DFT results

Crystal & Symmetry & Method & Electron density-of-states effective mass [m₀] & Effective density of states for electrons at room temperature [per cm³] & Energy distance from the lowest conduction band to the next [eV] & Hole effective mass mh* [m₀] & Density-of-states mass md* for holes [m₀] & Effective density of states for holes at room temperature [per cm³] \\
\hline
AgBi3O6 & P2/m & DFT-r2SCAN & 2.3 & 8.6e+19 & 2.78 & 3.2 & 6.0 & 3.7e+20 \\